DFT results

crystal  space group  functional  mass density [g/cm³]  energy relative to competing phases [meV/atom]  cohesive energy E_c [eV per atom]  DOS at the Fermi level [per eV per atom]
tetragonal Pd₆PbBi  P4/mmm  DFT (r2SCAN)  12.84  9  3.98  0.38